pristine (111) facet of Cu, ordered monolayer of the amine C6H7N (R-NH2 → RNH2*, R = phenyl), surface density 4.55 molecules per nm², 2 in each cell; optB88-vdW on rev-vdW-DF2 geometries (remark: this kind of calculation missed its lab check; such changes were mostly too negative; noisy by about 0.05 eV; not every molecule is bonded to the surface); change in work function on coating -1.40 eV
pristine (110) facet of W, ordered monolayer of the phosphonic acid C8H19O3P (R-PO(OH)2 → RPO3H* + ½ H2, R = octyl), surface density 4.04 molecules per nm², 2 in each cell; optB88-vdW on rev-vdW-DF2 geometries (remark: this kind of calculation missed its lab check; such changes were mostly too negative; noisy by about 0.05 eV); change in work function on coating -2.88 eV
bare anatase TiO2(101), ordered monolayer of the phosphonic acid C2H7O3P (R-PO(OH)2 → RPO3H* + H*, R = ethyl, H* on a surface anion), 3.45 molecules per nm², 2 per cell; BEEF-vdW on rev-vdW-DF2 geometries (remark: this kind of calculation missed its lab check; such changes were mostly too negative); change in work function on coating (the step in the vacuum level, with no band bending) -1.43 eV
pristine (110) facet of Mo, ordered monolayer of the carboxylic acid C7H6O2 (R-COOH → RCOO* + ½ H2, R = phenyl), surface density 4.77 molecules per nm², 2 in each cell; rev-vdW-DF2 (remark: this kind of calculation missed its lab check; such changes were mostly too negative; a carboxylate has bent over, and binds through its carbon too); change in work function on coating -1.39 eV